DFT results

formula; case; method; computed Eg [eV]; experimental value
alpha-tantalum hemicarbide; (10-10) biaxial strain, ε = -1.5%; HSE; 0.00; unstrained Ta2C (P-3m1): band gap = 0 eV (a metal, no gap)